Simulation summary

We ran r2SCAN on ZnIn2SnO6 (R3) (at 300 K) and found that its median mean free path (MFP) of heat-conducting phonons is 59 nm, its median group velocity v_g of the heat carriers is 2.9 km/s and its median phonon lifetime (heat-carrying modes) is 16 ps. When manganese gallium sulfide (MnGa2S4) (P-42m) (absolute temperature 300 K) is calculated with r2SCAN, the median mean free path (MFP) of heat-conducting phonons is 110 nm, the median group velocity v_g of the heat carriers is 2.6 km/s and the median phonon lifetime (heat-carrying modes) is 38 ps. When L12 Pd3Fe (absolute temperature 600 K) is calculated with r2SCAN, the median mean free path (MFP) of heat-conducting phonons is 3.4 nm, the median group velocity v_g of the heat carriers is 2.4 km/s and the median phonon lifetime (heat-carrying modes) is 1.3 ps. We ran r2SCAN on La2Mn2O3Se2 (I4/mmm) (at 300 K) and found that its median mean free path (MFP) of heat-conducting phonons is 4.1 nm, its median group velocity v_g of the heat carriers is 2.6 km/s and its median phonon lifetime (heat-carrying modes) is 2.2 ps. We ran r²SCAN+rVV10 on hexagonal indium zinc sulfide (P-3m1) (absolute temperature 300 K) and found that its median mean free path (MFP) of heat-conducting phonons is 30 nm, its median group velocity v_g of the heat carriers is 2.1 km/s and its median phonon lifetime (heat-carrying modes) is 13 ps. When Y2OS2 (P2_1/c) (absolute temperature 600 K) is calculated with r2SCAN, the median mean free path (MFP) of heat-conducting phonons is 16 nm, the median group velocity v_g of the heat carriers is 2.9 km/s and the median phonon lifetime (heat-carrying modes) is 5.1 ps. When double perovskite MnNiSm2O6 (absolute temperature 300 K) is calculated with r²SCAN+U, the median mean free path (MFP) of heat-conducting phonons is 74 nm, the median group velocity v_g of the heat carriers is 3.2 km/s and the median phonon lifetime (heat-carrying modes) is 19 ps. We ran r2SCAN on TaW3 (Fm-3m) (at 600 K) and found that its median mean free path (MFP) of heat-conducting phonons is 75 nm, its median group velocity v_g of the heat carriers is 2.5 km/s and its median phonon lifetime (heat-carrying modes) is 27 ps. We ran r2SCAN on barium yttrium oxide (BaY2O4) (Fd-3m) (absolute temperature 600 K) and found that its median mean free path (MFP) of heat-conducting phonons is 28 nm, its median group velocity v_g of the heat carriers is 2.6 km/s and its median phonon lifetime (heat-carrying modes) is 8.9 ps. When bismuth indate (BiInO3) (R-3) (absolute temperature 300 K) is calculated with r2SCAN, the median mean free path (MFP) of heat-conducting phonons is 27 nm, the median group velocity v_g of the heat carriers is 2.1 km/s and the median phonon lifetime (heat-carrying modes) is 12 ps. When GdP5 (P2_1/m) (absolute temperature 600 K) is calculated with r2SCAN, the median mean free path (MFP) of heat-conducting phonons is 35 nm, the median group velocity v_g of the heat carriers is 2.8 km/s and the median phonon lifetime (heat-carrying modes) is 11 ps. When NbS2Br2 (C2/m) (at 300 K) is calculated with r²SCAN+rVV10, the median mean free path (MFP) of heat-conducting phonons is 46 nm, the median group velocity v_g of the heat carriers is 2.4 km/s and the median phonon lifetime (heat-carrying modes) is 17 ps. We ran r2SCAN on MoPt2-type VPt2 (Immm) (at 600 K) and found that its median mean free path (MFP) of heat-conducting phonons is 8.1 nm, its median group velocity v_g of the heat carriers is 2.0 km/s and its median phonon lifetime (heat-carrying modes) is 4.1 ps. We ran r2SCAN on scandium oxysulphide (Sc2O2S) (P-3m1) (absolute temperature 600 K) and found that its median mean free path (MFP) of heat-conducting phonons is 9.7 nm, its median group velocity v_g of the heat carriers is 3.9 km/s and its median phonon lifetime (heat-carrying modes) is 2.4 ps. We ran r²SCAN+U on Fe2WO6 (Pbcn) (at 600 K) and found that its median mean free path (MFP) of heat-conducting phonons is 16 nm, its median group velocity v_g of the heat carriers is 3.0 km/s and its median phonon lifetime (heat-carrying modes) is 3.6 ps. We ran r2SCAN on platinum(II) sulfate (PtSO4) (P4_2/m) (absolute temperature 300 K) and found that its median mean free path (MFP) of heat-conducting phonons is 85 nm, its median group velocity v_g of the heat carriers is 2.3 km/s and its median phonon lifetime (heat-carrying modes) is 32 ps. We ran r2SCAN on RhDySr3O6 (R-3c) (absolute temperature 600 K) and found that its median mean free path (MFP) of heat-conducting phonons is 13 nm, its median group velocity v_g of the heat carriers is 2.9 km/s and its median phonon lifetime (heat-carrying modes) is 3.7 ps. When iron orthotantalate (FeTaO4) (P2/c) (absolute temperature 300 K) is calculated with r²SCAN+U, the median mean free path (MFP) of heat-conducting phonons is 48 nm, the median group velocity v_g of the heat carriers is 2.9 km/s and the median phonon lifetime (heat-carrying modes) is 13 ps. When ZnNdAsO (P4/nmm) (absolute temperature 600 K) is calculated with r2SCAN, the median mean free path (MFP) of heat-conducting phonons is 7.6 nm, the median group velocity v_g of the heat carriers is 2.3 km/s and the median phonon lifetime (heat-carrying modes) is 4.0 ps. When AgTeO4 (P21/c) (at 300 K) is calculated with r2SCAN, the median mean free path (MFP) of heat-conducting phonons is 53 nm, the median group velocity v_g of the heat carriers is 2.8 km/s and the median phonon lifetime (heat-carrying modes) is 18 ps. When Lu2Ba2O5 (Ima2) (absolute temperature 300 K) is calculated with r2SCAN, the median mean free path (MFP) of heat-conducting phonons is 46 nm, the median group velocity v_g of the heat carriers is 2.3 km/s and the median phonon lifetime (heat-carrying modes) is 15 ps. When chopinite tribasic magnesium phosphate (P2_1/c) (absolute temperature 600 K) is calculated with r2SCAN, the median mean free path (MFP) of heat-conducting phonons is 13 nm, the median group velocity v_g of the heat carriers is 3.9 km/s and the median phonon lifetime (heat-carrying modes) is 3.1 ps. When post-perovskite calcium metastannate (absolute temperature 300 K) is calculated with r2SCAN, the median mean free path (MFP) of heat-conducting phonons is 25 nm, the median group velocity v_g of the heat carriers is 3.5 km/s and the median phonon lifetime (heat-carrying modes) is 6.1 ps. We ran r2SCAN on MoDyB4 (Pbam) (absolute temperature 300 K) and found that its median mean free path (MFP) of heat-conducting phonons is 260 nm, its median group velocity v_g of the heat carriers is 4.4 km/s and its median phonon lifetime (heat-carrying modes) is 59 ps.